Simulation summary

At the DFT (r2SCAN) level, Ba5(AsO4)3Cl apatite shows a r.m.s. amplitude of thermal vibration of Cl along the c-axis at T = 298 K of 0.128 Å and a root mean square atomic displacement (Cl, ⊥ c, 298 K) of 0.116 Å.

According to r2SCAN+U, AgMnPdO4 (Imma) has an Ag root mean square displacement (1D RMSD) at 298 K of 0.107 Å, a Mn root mean square displacement (1D RMSD) at 298 K of 0.079 Å, a Pd root mean square displacement (1D RMSD) at 298 K of 0.069 Å and an O root mean square displacement (1D RMSD) at 298 K of 0.086 Å.

According to DFT (r2SCAN), alpha-NaCuPO4 (remark: without LO-TO splitting) has a maximum zone-center phonon frequency (no LO-TO splitting) of 1118 cm⁻¹.

According to r2SCAN+U and HSE06, NaFeO2 (P41212) has a single-crystal elastic constant C11 of 75.0 GPa, a single-crystal elastic constant C12 of 58.2 GPa, a single-crystal elastic constant C13 of 76.4 GPa, a single-crystal elastic constant C33 of 136 GPa, a single-crystal elastic constant C44 of 37.6 GPa and a single-crystal elastic constant C66 of 31.6 GPa.

According to r2SCAN+rVV10, Th3Bi4 (I-43d) (temp. 600 K) has an ω at 50% κ_ph accumulation of 40 cm⁻¹ and an ω at 90% κ_ph accumulation of 92 cm⁻¹.

At the DFT (r2SCAN) level, Y6AsO12 (R-3) shows a vibrational Helmholtz energy A_vib at 50 K of 60 meV atom⁻¹, a vibrational Helmholtz energy A_vib at 100 K of 59 meV atom⁻¹, a vibrational Helmholtz energy A_vib at 200 K of 50 meV atom⁻¹, a vibrational Helmholtz energy A_vib at 298 K of 33 meV atom⁻¹, a vibrational Helmholtz energy A_vib at 600 K of -56 meV atom⁻¹ and a vibrational Helmholtz energy A_vib at 1000 K of -231 meV atom⁻¹.

According to r2SCAN+U, MnP2O8 (C2/c) (at 300 K) has a cutoff frequency for 50% of the phonon heat transport in 100 nm grains of 102 cm⁻¹ and a cutoff frequency for 90% of the phonon heat transport in 100 nm grains of 286 cm⁻¹.

According to hybrid DFT (HSE06), AsP3 (Cm) has a clamped-ion dielectric permittivity ε(∞) of 11.3, a refractive index (RI) of 3.36, a refractive index anisotropy (Δn) of 0.830, a sub-bandgap reflectance of 0.293 and a clamped-ion polarisability of 15.3 Å³ per formula unit.